Calculations on polar orthorhombic Hf₀.₇₅Zr₀.₂₅O₂ (space group 29) with cation-site La at 6.25% and compensating O vacancies on 1.56% of the O sublattice (zero stress, one Hf₂₃Zr₇La₂O₆₃ SQS supercell, coherent switching, oxygen moving across the cation planes, Pbcm pathway) with HSE06 on r2SCAN+rVV10 geometries (remark: not checked against measurements) yield an energy barrier for polarization reversal of 172.3 meV per formula unit.
Calculations on polar orthorhombic (Pca21) HfO2 with Sc on 12.5% of the cation sites and compensating vacancies on 3.12% of the O sites ((111) film at -2% biaxial strain, one quasi-random Hf28Sc4O62 cell, lowest unconstrained path found for polarization reversal in 32 formula units) with r2SCAN+rVV10 (remark: not checked against measurements) yield an energy barrier for polarization reversal of 30.4 meV per formula unit.
Calculations on Pca2₁ Hf₀.₅Zr₀.₅O₂ with 3.12% La on cation sites and 1.56% H on anion sites (zero stress, one Zr₁₆Hf₁₅LaO₆₃H SQS supercell, coherent switching, oxygen moving across the cation planes, Pbcm pathway) with HSE06 on r2SCAN+rVV10 geometries (remark: not checked against measurements) yield an energy barrier for polarization reversal of 175.9 meV per formula unit.
With DFT (LDA), we obtain for polar orthorhombic (Pca21) ZrO₂ with Sr on 3.12% of the cation sites and Ta on 6.25% of the cation sites (zero stress, one Zr₂₉Ta₂SrO₆₄ SQS supercell, coherent switching, oxygen moving across the cation planes, Pbcm pathway) (remark: not checked against measurements) an energy barrier for polarization reversal of 126.1 meV per formula unit, a reaction energy of polarization switching, E_final − E_initial, without dopant rearrangement of 0.4 meV per formula unit and a Psp (half the switching charge along c) of 65.9 μC cm⁻².
Calculations on Mg and Si co-doped wurtzite AlN (16.7% and 16.7% of cation sites, respectively) ((0001)-oriented film at +1% epitaxial strain, biaxial, one Al₃₂Mg₈Si₈N₄₈ special quasirandom structure, uniform switching through the hexagonal layered (h-BN-type) phase) with DFT-PBEsol (remark: not checked against measurements) yield an energy barrier for polarization reversal of 327.4 meV per formula unit, a reaction energy of polarization switching, E_final − E_initial, without dopant rearrangement of 0.8 meV per formula unit and a Psp (half the switching charge along c) of 128.5 μC cm⁻².
With DFT (LDA), we obtain for Zn and Si co-doped wurtzite AlN (16.7% and 16.7% of cation sites, respectively) ((0001)-oriented film at +2% epitaxial strain, biaxial, one Al₃₂Zn₈Si₈N₄₈ special quasirandom structure, uniform switching through the hexagonal layered (h-BN-type) phase) (remark: not checked against measurements) an energy barrier for polarization reversal of 350.4 meV per formula unit, a reaction energy of polarization switching, E_final − E_initial, without dopant rearrangement of -0.2 meV per formula unit and a Psp (half the switching charge along c) of 130.5 μC cm⁻².
With DFT-PBEsol, we obtain for polar orthorhombic (Pca21) HfO2 with Y on 6.25% of the cation sites and Ta on 6.25% of the cation sites ((001) film at +2% biaxial strain, one quasi-random Hf28Y2Ta2O64 cell, lowest unconstrained path found for polarization reversal in 32 formula units) (remark: not checked against measurements; the path passes a structure below both polar states; its saddle is one of uniform reversal) an energy barrier for polarization reversal of 10.5 meV per formula unit.
With HSE06 on r2SCAN+rVV10 geometries, we obtain for polar orthorhombic (Pca21) ZrO2 with Sn on 6.25% of the cation sites ((111) film at +2% biaxial strain, one quasi-random Zr30Sn2O64 cell, uniform polarization reversal with the polar and spacer layers swapping roles) (remark: not checked against measurements; may be too low, as this method's own top may lie elsewhere; another path to the same state is lower) an energy barrier for polarization reversal of 18.1 meV per formula unit.
Calculations on Zn and Mo co-doped wurtzite AlN (25% and 8.33% of cation sites, respectively) (zero pressure, single Al₃₂Zn₁₂Mo₄N₄₈ SQS realization, lowest switching path found with all atoms free to move independently, 48 f.u.) with DFT-r2SCAN (remark: not checked against measurements; an electronic state is unsure; a structure has almost no gap, so the k-mesh may be too coarse) yield an energy barrier for polarization reversal of 85.6 meV per formula unit.
Calculations on polar orthorhombic Hf₀.₅Zr₀.₅O₂ (space group 29) with cation-site Ga at 12.5% and compensating O vacancies on 3.12% of the O sublattice ((001) epitaxial film, +2% biaxial strain, alloy modeled by one Hf₁₄Zr₁₄Ga₄O₆₂ SQS, polarization reversal of 32 formula units along the lowest path found without constraints) with DFT (LDA) (remark: not checked against measurements; the polar phase is strongly distorted) yield an energy barrier for polarization reversal of 57.2 meV per formula unit.
With DFT-PBEsol, we obtain for polar orthorhombic (Pca21) ZrO₂ with Mg on 3.12% of the cation sites and Nb on 6.25% of the cation sites (zero stress, one Zr₂₉Nb₂MgO₆₄ SQS supercell, coherent switching, oxygen moving across the cation planes, Pbcm pathway) (remark: not checked against measurements) an energy barrier for polarization reversal of 128.9 meV per formula unit, a reaction energy of polarization switching, E_final − E_initial, without dopant rearrangement of -1.5 meV per formula unit and a Psp (half the switching charge along c) of 67.1 μC cm⁻².
Calculations on polar orthorhombic ZrO₂ (space group 29) with cation-site Sc at 12.5% and compensating O vacancies on 3.12% of the O sublattice ((001) thin film, in-plane biaxial strain 0%, one Zr₂₈Sc₄O₆₂ quasirandom supercell, homogeneous ferroelectric switching with the path passing through the tetragonal polymorph) with r2SCAN+rVV10 (remark: not checked against measurements) yield an energy barrier for polarization reversal of 12.0 meV per formula unit, a reaction energy of polarization switching, E_final − E_initial, without dopant rearrangement of 6.2 meV per formula unit and a Psp (half the switching charge along c) of 40.1 μC cm⁻².